Compound	Case	Method	Remark	Result
a-HfO<sub>2</sub> slab with 6.7 surface OH per nm²	reaction O-H* + Mo(NtBu)2(NMe2)2 → O-Mo(NtBu)(NHtBu)(NMe2)2* (Mo(NtBu)2(NMe2)2 = bis(tert-butylimido)bis(dimethylamido)molybdenum), 2.39 nm² supercell	ωB97M-V//r2SCAN+rVV10	not checked against measurements; one patch of a glass that a learned potential made	ΔE<sub>rxn</sub> (separated reactants → adsorbed products) -2.10 eV
bare (100) face of TiN	reaction [C2H5S]* + MoCl5 → Cl* + [C2H5S]MoCl4* at a full inhibitor layer of diethyl disulfide (bound by Et2S2 → 2 C2H5S*; 2.8 per nm²), less one molecule per cell,, 1.78 nm² supercell	r2SCAN+rVV10	not checked against measurements; from a constrained structure, not a true saddle	TS energy relative to separated reactants -3.79 eV
W (110), bare	H2 adsorbed on a full inhibitor layer of trimethoxy(phenyl)silane (bound by SiPh(OMe)3 → SiC9H13O3* + ½ H2; 1.3 per nm²), supercell area 1.48 nm², p<sub>gas</sub> = 10 Pa	transition-state theory on optB88-vdW//r2SCAN+rVV10	r2SCAN+rVV10 missed its lab check on layers' densities and losses; some of the layer's molecules broke further as it was packed	log₁₀ of the equilibrium fractional surface coverage of the undissociated molecule at 250 °C, reactions excluded -7.5
Ru (0001), bare	reaction HfCp2Me2 → C12H15Hf* + H* (by C-H scission; HfCp2Me2 = bis(cyclopentadienyl)dimethylhafnium) at a full inhibitor layer of trimethoxy(propyl)silane (bound by Si(nPr)(OMe)3 → SiC6H15O3* + ½ H2; 1.9 per nm²), supercell area 1.57 nm², p<sub>gas</sub> = 10 Pa	transition-state theory on optB88-vdW//r2SCAN+rVV10	not checked against measurements; an unconfirmed saddle; assumes that the H is carried off; the inhibitors move aside, over an unknown barrier; with estimated vibrations	common logarithm of the net per-site reaction rate in s⁻¹ at 150 °C, competition from other reactions ignored -9.9; common logarithm of the net per-site reaction rate in s⁻¹ at 250 °C, competition from other reactions ignored -8.7; common logarithm of the net per-site reaction rate in s⁻¹ at 350 °C, competition from other reactions ignored -7.8
methyl-terminated amorphous SiO<sub>2</sub> with residual OH (2.8 Si-CH<sub>3</sub> and 1.4 OH per nm²), a model of SiOCH	hydridodimethylaluminium adsorbed on a full inhibitor layer of (dimethylamino)trimethylsilane (bound by SiMe3(NMe2) + H* → SiC3H9* + C2H7N; 0.7 per nm²), 1.45 nm² supercell	HSE06-D3(BJ)//r2SCAN+rVV10	not checked against measurements; one patch of a glass that a learned potential made; the slab may have a lower form	molecular adsorption energy (negative if bound) -0.89 eV